1. LiBeN (P4/nmm): Slack's formula on r2SCAN's elastic constants lattice thermal conductivity at 300 K by Slack's formula 36.1 W/(m K)
2. K₂Cd₂O₃ (P2₁/c): DFT-r2SCAN net moment 0.00 μB/atom
3. Ca₂Ir (I4/mcm), (211) slab: DFT-PBE work function 2.97 eV
4. platinum disulphide (P2₁/c): r2SCAN+D4 density 7.27 g/cm³, energy above competing phases 53 meV/atom; vs experimental value: PtS2 (hexagonal, P-3m1): density 7.66 g/cm³ (powder)